Calculated properties

* high-pressure cubic palladium(II) fluoride(001) surface, slab thickness = 10.5 Å: PBEsol (remark: doubtful: the cells may differ in a second way, such as a distortion that only some of them made, so their differences needn't come from the stated change) ionization potential 6.47 eV